Simulation summary

a near-interface hydrogen interstitial in SiO₂/4H-SiC(11̄00) (distance to interface 1 = 1.7 Å, in a-SiO₂, CN(O) = 1 at q = +1, CN(O) = 1 at q = -1) was studied in HSE06 hybrid DFT (remark: one site in one model; its rebonding leaves an atom further out short of a bond; involves a charge that breaks a bond of the interface's own; the H stays a proton, with its electrons on the stack's own atoms; this method missed its lab check), where its vertical level above valence band of 4H-SiC (charge 0 to -1) equals 2.59 eV, its relaxation energy after the vertical transition (charge 0 to -1) equals 0.63 eV and its mass-weighted displacement ΔQ between the charge states (0/-1) equals 1.9 amu^½ Å.